Simulation summary

- GeSi11 (space group Cm): DFT (PBE) hole mass (harmonic mean over directions) 0.207 m_e, shear modulus (Hill average) 61.00 GPa, Young's modulus (Hill average) 148.1 GPa, Poisson's ratio (Hill average) 0.214, Vickers hardness (empirical estimate) 9.211 GPa
- HfO₉Pb₃TiZr (space group P3m1, trigonal), biaxially strained by +2% in the (0001) plane, cell otherwise fixed: revPBE hole mass (harmonic mean over directions) 1.828 m_e, energy relative to the unstrained cell 10.33 meV/atom, mean in-plane stress, positive in tension 5.460 GPa
- In2AlGaSSe3 (space group P3m1), -0.8% uniaxial strain along [1-100]: DFT-LDA hole mass (harmonic mean over directions) 0.210 m_e
- TiSiC2 (space group Pm): r2SCAN meta-GGA (remark: doubtful) hole mass (harmonic mean over directions) 2.512 m_e
- BaAg2ZrTe4 (space group Cmm2), -0.5% uniaxial strain along [010]: DFT (PBE) hole mass (harmonic mean over directions) 0.565 m_e, energy relative to the unstrained cell 0.193 meV/atom, uniaxial stress, positive in tension -0.285 GPa
- ordered AlP₀.₈₇₅As₀.₁₂₅ (space group Pmm2, orthorhombic), -1% strain applied along the [010] axis: DFT (PBE) hole mass (harmonic mean over directions) 0.336 m_e, energy relative to the unstrained cell 0.852 meV/atom, uniaxial stress, positive in tension -1.247 GPa
- polar orthorhombic HfO₂ (space group Pca2₁, orthorhombic), biaxially strained by +2% in the (001) plane, cell otherwise fixed: DFT (PBEsol) hole mass (harmonic mean over directions) 1.855 m_e, mean in-plane stress, positive in tension 9.817 GPa
- KLaS₄Si (space group P2₁/m, monoclinic), (001)-plane biaxial strain: -1.2%: mBJ (remark: doubtful) hole mass (harmonic mean over directions) 0.789 m_e
- K₃Nb₂O₉Ta (space group Cmmm, orthorhombic), -0.5% strain applied along the [010] axis: DFT (PBEsol) (remark: doubtful) hole mass (harmonic mean over directions) 1.442 m_e
- O₆Pb₂SnZr (space group R3m, rhombohedral): DFT (PBEsol) hole mass (harmonic mean over directions) 0.873 m_e
- CdGeO₄Zn₂ (space group Pm, monoclinic): optB88-vdW (remark: doubtful) hole mass (harmonic mean over directions) 1.783 m_e
- ordered Ge₀.₂₅Si₀.₇₅C (space group P3m1, trigonal): WC hole mass (harmonic mean over directions) 0.596 m_e
- ordered MgS₀.₅Se₀.₅ (space group Cm, monoclinic): DFT (PBEsol) hole mass (harmonic mean over directions) 0.637 m_e
- wurtzite MgTe (space group P6₃mc, hexagonal), (0001)-plane biaxial strain: +1%: r2SCAN meta-GGA hole mass (harmonic mean over directions) 0.452 m_e, energy relative to the unstrained cell 1.362 meV/atom, mean in-plane stress, positive in tension 0.663 GPa
- AsK₄PZn (space group R3m, rhombohedral), +3% uniaxial deformation along [112̄0], cell otherwise fixed: DFT (PBE) (remark: doubtful) hole mass (harmonic mean over directions) 2.171 m_e
- ordered Si₀.₅Ge₀.₅ (space group I4̄m2, tetragonal), (001)-plane biaxial strain: -1.6%: DFT (PBEsol) (remark: doubtful: the gap is so narrow that the bands may be inverted) hole mass (harmonic mean over directions) 0.147 m_e